crystal  space group  case  theory  remark  result
Hf4Ti2RhIr5Bi2Sb4  P-4m2, No. 115  -  DFT (r2SCAN)  -  volume 20.7 Å^3/atom
Ca2MgC3O9  P21, No. 4  temperature: 300  Boltzmann equation in PET-MAD, on a structure that the potential relaxed and DFT didn't  -  average phonon linewidth-to-frequency ratio at room temperature from the Boltzmann transport equation with a machine-learned interatomic potential 15.90 %
In2Al3As5  C2  -  r²SCANh  -  net magnetization 0.00 Bohr magnetons per atom
NaPb2  P-3m1  -  DFT (PBEsol)  -  computed E_gap 0.00 eV
CaNi2O4  P21/m, No. 11  (12-2) face  DFT (r2SCAN)  -  surface energy γ 0.81 J/m^2
ScRu2Ge2  Pbcm, No. 57  -  DFT (r2SCAN)  -  formation energy from the elements -0.61 eV per atom
Zr5IrSb3  P63/mcm, No. 193  -  DFT (r2SCAN)  -  computed E_gap 0.00 eV
Na2Tl12TiNb6O24  C2/m, No. 12  -  hybrid DFT (HSE06)  -  formation energy from the elements -1.90 eV per atom
CaScTaNbO3N3  R3, No. 146  (0001) face  DFT (r2SCAN)  may be polar  surface energy γ 1.66 J/m^2
CuAu3Ga2Al2Te8  P-4, No. 81  temperature: 600, bands: hse06, doping: 19  Boltzmann transport at a constant relaxation time (r²SCAN's bands fitted to HSE06's, with spin-orbit coupling)  -  n-type Seebeck coefficient S (10¹⁹ cm⁻³, 600 K, CRTA) -118 μV K⁻¹; conductivity mass of electrons (n = 10¹⁹ cm⁻³, T = 600 K) 0.12 m0; Fermi surface complexity factor at an electron concentration of 10¹⁹ cm⁻³ and 600 K 0.8; n-type PF_max (600 K, τ = 10 fs) 3.4 μW/(cm K²); peak thermoelectric power factor (PF) for electrons along the most favorable axis at 600 K with a constant relaxation time of 10 fs 3.4 μW/(cm K²); thermoelectric power factor (PF) anisotropy ratio, best/worst axis, with electron doping optimized for the best axis (T = 600 K) 1.0
LaBi2  P21/c, No. 14  -  r²SCAN+rVV10  -  modulus of elasticity in shear 28 GPa; Young's modulus 70 GPa
ordered W0.5Mo0.5N2  P-6m2, No. 187  temperature: 300, grain: 20, mass of: W, mass: 88.9  Boltzmann equation in the hybrid HSE06, with W's mass set to 88.9  -  off-diagonal share of the phonon thermal conductivity at room temperature in an HSE06 BTE calculation with the mass of one atomic species changed 0.04 %; four-phonon scattering fraction for heat-carrying phonons at room temperature (BTE, HSE06, one element's mass changed) 0.60 %; MFP above which phonons carry half of the heat at room temperature (HSE06 Boltzmann transport, mass of one element altered) 225.8 nm; a-axis lattice thermal conductivity at room temperature (BTE, HSE06, atomic mass of one element modified) 168.04 W m⁻¹ K⁻¹; b-axis lattice thermal conductivity κ_lat at room temperature with mass substitution on one element (HSE06, phonon BTE) 168.04 W m⁻¹ K⁻¹; κ_ph parallel to c at room temperature from the Peierls–Boltzmann equation at the HSE06 level, with one element assigned a different mass 169.96 W m⁻¹ K⁻¹
TaNi2B2  I4/mmm, No. 139  (112) face  DFT (r2SCAN)  -  work function Φ 4.86 eV
GaIrSe3  P-3m1, No. 164  -  TASK  -  computed energy difference ΔE_g between the smallest direct and fundamental band gaps in TASK 0.43 eV
Ba2Ta5Nb10O32  R3, No. 146  -  DFT (r2SCAN)  the magnetic order is undecided  net magnetization 0.00 Bohr magnetons per atom
BaBe3O4  P-62c  -  DFT (r2SCAN)  -  computed E_gap 4.80 eV